Calculated properties

HLE16 run on trigonal TlGeSbBr6 [P312], neutral native Br interstitial, 27-atom supercell finished: calculated widest gap near the Fermi level = 2.728 eV, calculated gap between filled and empty levels = 0.000 eV
r2SCAN run on In2GaAlP4 [Pm], neutral Ga vacancy (site 1 of 2), 32-atom cell finished: mean outward shift of the defect site's first shell of neighbours = -0.118 Å, largest shift of a host atom = 0.268 Å